{"compound": "As1 Ge1 Sc2", "space_group": "R-3m", "method": "r2SCAN meta-GGA", "shear modulus [GPa]": 32, "elastic modulus [GPa]": 85}
{"compound": "Cu2 K1 O2", "space_group": "I4_1/amd", "method": "r2SCAN meta-GGA", "shear modulus [GPa]": 9, "elastic modulus [GPa]": 26}
{"compound": "Mo3 Nb2 O14", "space_group": "Pmn2_1", "method": "r2SCAN meta-GGA", "shear modulus [GPa]": 54, "elastic modulus [GPa]": 142}
{"compound": "As1 In2 Li1 Te2", "space_group": "P-4m2", "method": "r2SCAN+rVV10", "shear modulus [GPa]": 15, "elastic modulus [GPa]": 41}